Calculated properties

aluminum monoselenide (AlSe) [Fm-3m, no. 225]
functional: HSE06
average DOS within approximately ±0.2 eV of the Fermi level: 0.409 states/eV per atom
Fermi-surface average of vF: 8.850 10⁵ m/s

Ag2SnSbTe4 [P2/m]
functional: r2SCAN+rVV10
average DOS within approximately ±0.2 eV of the Fermi level: 0.239 states/eV per atom

Sc4AsSe3 [I4/mmm, no. 139]
functional: HSE06
average DOS within approximately ±0.2 eV of the Fermi level: 0.371 states/eV per atom
Hill shear modulus: 50.06 GPa
Hill-averaged Young's modulus: 126.5 GPa
second-order elastic constant C11: 209.3 GPa
second-order elastic constant C12: 35.53 GPa
second-order elastic constant C13: 33.16 GPa

NbCu3 [I4/mmm, no. 139]
functional: SOGGA
average DOS within approximately ±0.2 eV of the Fermi level: 0.363 states/eV per atom
Fermi-surface average of vF: 4.105 10⁵ m/s

HfTaZr [I4mm, no. 107]
functional: PBEsol
average DOS within approximately ±0.2 eV of the Fermi level: 1.601 states/eV per atom
Fermi-surface average of vF: 3.529 10⁵ m/s
energy difference ΔE with respect to the P3m1 phase: 16.92 meV atom⁻¹

MoCo2Cu [I4/mmm, no. 139]
functional: optB86b-vdW
average DOS within approximately ±0.2 eV of the Fermi level: 0.628 states/eV per atom
Fermi-surface average of vF: 3.560 10⁵ m/s

Ba2HfMoO6 [Fm-3m]
functional: LDA
average DOS within approximately ±0.2 eV of the Fermi level: 0.396 states/eV per atom

PdCuBiSeS [Cmc21, no. 36]
functional: r2SCAN
average DOS within approximately ±0.2 eV of the Fermi level: 0.556 states/eV per atom

Nb3Al2 [P4/mbm], at 20 GPa
functional: r2SCAN-L
average DOS within approximately ±0.2 eV of the Fermi level: 0.367 states/eV per atom

V2IrNi2Si4 [P3m1, no. 156], +2% strain along the [0001] axis, no transverse cell relaxation
functional: vdW-DF-C09
average DOS within approximately ±0.2 eV of the Fermi level: 0.563 states/eV per atom
spin polarization around the Fermi energy: 42.02 %
largest single-site spin moment (m_max): 0.650 Bohr magnetons

La2BiAs [P4/mmm], at 1 GPa
functional: HSE06
average DOS within approximately ±0.2 eV of the Fermi level: 0.055 states/eV per atom

β-molybdenum monoboride [Cmcm, no. 63]
functional: HSE06
remark: doubtful: the k-mesh, or the interpolation on it, may be too coarse
average DOS within approximately ±0.2 eV of the Fermi level: 0.342 states/eV per atom
Fermi-surface average of vF: 7.318 10⁵ m/s

Mg6CdAl [P4/mmm, no. 123]
functional: HSE06
average DOS within approximately ±0.2 eV of the Fermi level: 0.353 states/eV per atom

Eu2Zn2GeSn [P-6m2, no. 187]
functional: PBEsol
remark: doubtful
average DOS within approximately ±0.2 eV of the Fermi level: 1.311 states/eV per atom

Ti3Co5 [Cmmm, no. 65], +0.5% axial strain in the [001] direction
functional: PBEsol
average DOS within approximately ±0.2 eV of the Fermi level: 0.661 states/eV per atom
spin polarization around the Fermi energy: -16.17 %
largest single-site spin moment (m_max): 0.426 Bohr magnetons
strain-induced change in total energy: 0.089 meV atom⁻¹
applied uniaxial stress (σ > 0 for tension): 1.021 GPa

Nb4MgC2As [P-6m2, no. 187], cell parameters taken from Nb4ZnC2As
functional: r2SCAN
average DOS within approximately ±0.2 eV of the Fermi level: 0.296 states/eV per atom

Sc2PSe [Pmmn, no. 59], +0.75% isotropic strain within the (001) plane
functional: HSE12
average DOS within approximately ±0.2 eV of the Fermi level: 0.240 states/eV per atom
strain-induced change in total energy: 1.462 meV atom⁻¹
mean in-plane stress σ∥ (positive = tensile): 1.557 GPa

Mn5PtNi2 [I4/mmm, no. 139]
functional: PBEsol
remark: doubtful
average DOS within approximately ±0.2 eV of the Fermi level: 1.137 states/eV per atom
spin polarization around the Fermi energy: 21.95 %
largest single-site spin moment (m_max): 2.503 Bohr magnetons

Fe4Pt3Pd [Pmmm]
functional: r2SCAN
average DOS within approximately ±0.2 eV of the Fermi level: 0.611 states/eV per atom
spin polarization around the Fermi energy: -55.56 %
Hill shear modulus: 84.54 GPa
Hill-averaged Young's modulus: 223.2 GPa
largest single-site spin moment (m_max): 3.290 Bohr magnetons
ν (Hill average): 0.320

ZrTiGeSi3 [C2, no. 5]
functional: AM05
average DOS within approximately ±0.2 eV of the Fermi level: 0.364 states/eV per atom

NiAuCo3In [P-6m2]
functional: PBEsol
average DOS within approximately ±0.2 eV of the Fermi level: 1.205 states/eV per atom
spin polarization around the Fermi energy: -67.54 %
largest single-site spin moment (m_max): 1.749 Bohr magnetons

LiNa2F6 [P321, no. 150]
functional: PBEsol+D3(BJ)
remark: doubtful: a missing or small moment may come from starting with too little spin, or none
average DOS within approximately ±0.2 eV of the Fermi level: 1.826 states/eV per atom

TiMo2Si3Ge3 [C2]
functional: HSE06
average DOS within approximately ±0.2 eV of the Fermi level: 0.181 states/eV per atom

Sm2NiZnO6 [C2/m, no. 12]
functional: PBEsol+SOC
average DOS within approximately ±0.2 eV of the Fermi level: 1.335 states/eV per atom
largest single-site spin moment (m_max): 4.960 Bohr magnetons
magnitude of the largest atomic orbital magnetic moment: 1.909 Bohr magnetons